Computed values

formula; space group; theory; calculated smallest direct gap [eV]; hole mass (harmonic mean over directions) [m_e]
AlGaBSb3; Cm, monoclinic; HSE03; 0.822; 0.140